Computed values

With DFT (PBEsol), we obtain for the band of the O-H stretch of weakly hydrogen-bonded OH bonded to Si (one mode per cell) at the reacting site before the step O-HfBr3* + H2S → O-HfBr2(SH)* + HBr (earlier: HfBr4 binds at O-H and loses Br as HBr) on α-cristobalite SiO2(101) with 4.9 single silanols per nm² (1.6 nm² cell) an average bond length for the stretching mode of 0.986 Å.